First-principles data

magnesium hafnium arsenide (MgHf3As4) (Pm-3m) by PBEsol → V/N 19 A^3/atom